## ordered In0.5Ga0.5N in P3m1, (11-20) facet, thickness t = 10.0 Å
HSE06@PBE results
electron affinity: 4.27 eV

## GeO2 in P43212, (100) surface, 10.0 Å film
vdW-DF-cx results
electron affinity: 5.52 eV

## Ga3NO3 in P6_3/m, (0001) facet, thickness t = 7.8 Å
PBE+D3(BJ) results
electron affinity: 4.55 eV

## ordered WS1.5Se0.5 in Pm, 2D sheet, 1 monolayer
LDA results
remark: doubtful
electron affinity: 4.18 eV

## zinc arsenide (ZnAs) in Pbca, (001) facet, thickness t = 3.8 Å
PBE+D3 results
electron affinity: 3.65 eV

## rock-salt ScN in Fm-3m, (001) facet, thickness t = 9.0 Å
PBE+D2 results
electron affinity: 3.43 eV

## Cd2SeTe in P3m1, (11-20) surface, 6.7 Å film
PBE results
electron affinity: 3.84 eV

## rutile (TiO2), (110) facet, thickness t = 9.7 Å
r²SCAN results
electron affinity: 5.95 eV
observed: TiO2 (rutile, P42/mnm): electron affinity 3.9 eV (approximate)

## tetragonal ZrO2, (101) facet, thickness t = 5.9 Å
LDA results
electron affinity: 3.32 eV
observed: ZrO2 (phase not stated): electron affinity 2.4 eV

## Ge2N2O in Cmc2_1, (010) facet, thickness t = 8.8 Å
WC results
electron affinity: 5.03 eV

## 1T-SnSe2, 2D sheet, 5-layer slab
HSEsol results
electron affinity: 5.30 eV
observed: SnSe2 (P-3m1): electron affinity 5.18 eV (n-type)

## ordered ZnS0.2Se0.8 in R3m, (11-20) facet, thickness t = 4.0 Å
PBE results
electron affinity: 3.41 eV